## GaN, V_{N} center, charge +2, spin 1/2, about C3v symmetry, nucleus: Ga with 4 N at 1.93 to 1.98 Å, 3.05 Å from the atom with the most spin, mean of 6 alike
HSE results
remark: this charge is never the stable one; rough, as it's sensitive to the k-mesh; the isotropic part lacks core polarization
isotropic ⁶⁹Ga hyperfine coupling a: 20.3 MHz
axial ⁶⁹Ga hyperfine coupling b (A∥ = a + 2b): 1.40 MHz

## monoclinic Ga2O3, (F_{O}–V_{Ga}) defect complex, charge +1, spin 3/2, on the Ga site with 4 O at a mean 1.84 Å and the O site with 3 Ga at a mean 1.91 Å, about Cs symmetry, nucleus: Ga with 4 O at 1.82 to 1.87 Å, 1.87 Å from the atom with the most spin, mean of 2 alike
DD-PBE0 on HSE06 geometries results
remark: the ground state is unsure; the isotropic part lacks core polarization
isotropic ⁶⁹Ga hyperfine coupling a: -32.9 MHz
axial ⁶⁹Ga hyperfine coupling b (A∥ = a + 2b): 0.57 MHz